Calculated properties

We ran AM05 on NbTi5C6 (P-3m1, No. 164) (-1.5% uniaxial deformation along [0001]) and found that its density of states within about 0.4 eV of the Fermi level is 0.224 states/eV per atom.
When Nb6Mo4CoRu (I4/mmm, No. 139) is calculated with SCAN+rVV10, the density of states within about 0.4 eV of the Fermi level is 0.673 states/eV per atom, the spin polarisation near the Fermi level is 10.94 % and the largest spin moment on one atom is 1.655 μB.